Computed values

According to r2SCAN+rVV10, Sn₂S₃Se (space group P3m1) (remark: doubtful: it includes the strain energy of another functional's geometry) has a formation energy from the elements of -0.55 eV/atom. According to PBE+D3(BJ), AgInCl4 (space group C2/m) has a formation energy from the elements of -0.96 eV/atom. According to RPBE, CdSnPSb (space group R3m) (remark: doubtful: it includes the strain energy of another functional's geometry) has a formation energy from the elements of -0.03 eV/atom. According to DFT-r2SCAN, Nb₂Pt₃Co₃ (space group P4̄m2) (remark: doubtful: it includes the strain energy of another functional's geometry) has a formation energy from the elements of -0.32 eV/atom. According to LAK, YLuN₂ (space group P4/mmm) has a formation energy from the elements of -1.97 eV/atom. At the PET-OMat-S (machine-learned potential) level, YGaN₂ (space group I4₁/amd) shows a formation energy from the elements of -0.83 eV/atom. According to PET-OMAD-S (machine-learned potential), IrPtSi₂ (space group Pmn2₁) has a formation energy from the elements of -0.77 eV/atom. According to DFT-PBE, Ho2Re4Ni5 (space group Ibam) has a formation energy from the elements of -0.01 eV/atom. According to PET-OMat-S (machine-learned potential), YIn2GaN4 (space group Pmm2) has a formation energy from the elements of -0.26 eV/atom. At the PET-OMat-S+D3(BJ) (machine-learned potential) level, NbCl2Br2 (space group Cm) shows a formation energy from the elements of -1.34 eV/atom. At the DFT-PBEsol level, perovskite barium metastannate shows a formation energy from the elements of -2.26 eV/atom. At the PET-OMat-S (machine-learned potential) level, Co4Fe2AlGe (space group P4/nmm) shows a formation energy from the elements of -0.27 eV/atom. According to PET-OMat-S (machine-learned potential), Cu₃PBi (space group Pmm2) has a formation energy from the elements of 0.13 eV/atom. At the DFT (LDA) level, Ti₂CO₂ (space group I4̄m2) shows a formation energy from the elements of -1.94 eV/atom. According to DFT-PBE, LaYTi₂O₆ (space group P4/mmm) has a formation energy from the elements of -3.09 eV/atom. According to MS2, PbSi2 (space group P3m1) (remark: doubtful: it includes the strain energy of another functional's geometry) has a formation energy from the elements of 0.47 eV/atom. According to PBE+U, Sr2InMnO5 (space group Ima2) has a formation energy from the elements of -2.54 eV/atom. At the DFT (LDA) level, plumbous oxide (space group P4/nmm) (remark: doubtful: it includes the strain energy of another functional's geometry) shows a formation energy from the elements of -1.18 eV/atom. Experiment gives PbO (P4/nmm) a formation enthalpy of -219 kJ/mol (α, tetragonal). According to MACE-MPA-0 (machine-learned potential), TiReFeNi (space group P4mm) has a formation energy from the elements of -0.05 eV/atom. At the rev-vdW-DF2 level, TaSn₂ReS₈ (space group P2/m) shows a formation energy from the elements of -0.59 eV/atom. At the MACE-MPA-0+D3(BJ) (machine-learned potential) level, Al₄Te₂SeS (space group P3m1) shows a formation energy from the elements of -0.50 eV/atom. At the PBE+D3(BJ) level, HfVSe₄ (space group P2/m) shows a formation energy from the elements of -0.96 eV/atom. At the DFT (LDA) level, VMo₂GeSi₅ (space group Cm) (remark: doubtful: it includes the strain energy of another functional's geometry) shows a formation energy from the elements of -0.49 eV/atom. At the WC level, Ga₃AlSb₂As₂ (space group P3m1) (remark: doubtful: it includes the strain energy of another functional's geometry) shows a formation energy from the elements of -0.19 eV/atom.